{"compound": "AgGa2La2", "space_group": "No. 127", "method": "PET-OMAD-S (machine-learned potential)", "compression modulus [GPa]": 64}
{"compound": "As2MgPd7Sb2", "space_group": "No. 12", "method": "PBEsol", "remark": "doubtful: it relaxed to a cell whose proportions differ from the given one's by over 8%", "compression modulus [GPa]": 115}
{"compound": "In3Bi3Te2Se4", "space_group": "P1", "method": "MACE-MPA-0 (machine-learned potential)", "compression modulus [GPa]": 27}
{"compound": "AlAu2MgZn", "space_group": "No. 156", "method": "PBEsol", "compression modulus [GPa]": 101}
{"compound": "TiRuCoGe", "space_group": "F-43m", "method": "PBEsol", "compression modulus [GPa]": 226}
{"compound": "HfH2Se2", "space_group": "C2/m", "method": "PBEsol", "remark": "doubtful: it relaxed to a cell whose proportions differ from the given one's by over 8%", "compression modulus [GPa]": 12}
{"compound": "Ca3InO", "space_group": "No. 221", "method": "PBEsol", "compression modulus [GPa]": 53}
{"compound": "C4Ta2WZr", "space_group": "No. 12", "method": "PET-OMat-S (machine-learned potential)", "compression modulus [GPa]": 300}
{"compound": "Hf3N7Ti4", "space_group": "No. 160", "method": "MACE-MPA-0 (machine-learned potential)", "compression modulus [GPa]": 262}
{"compound": "BrIPb", "space_group": "No. 189", "method": "AM05", "compression modulus [GPa]": 36}
{"compound": "Mo3Nb2Ta", "space_group": "No. 65", "method": "PBEsol", "compression modulus [GPa]": 236}
{"compound": "Al7Ba2InIr2", "space_group": "No. 10", "method": "PET-OMat-S (machine-learned potential)", "compression modulus [GPa]": 55}